First-principles data

When ordered InSe0.5S0.5 in P2/m is calculated with DD-RSH-CAM, the calculated smallest valence-to-conduction band gap at the same k-point is 1.889 eV. When BaSn2O3 in C2/c (at 2 GPa) is calculated with mBEEF, the calculated smallest valence-to-conduction band gap at the same k-point is 1.834 eV. We ran r2SCANh on ordered CaZr0.5Ti0.5N2 in P4mm and found that its calculated smallest valence-to-conduction band gap at the same k-point is 2.090 eV. We ran PBEsol+SOC on HfS2 in P42/nmc and found that its calculated smallest valence-to-conduction band gap at the same k-point is 0.558 eV.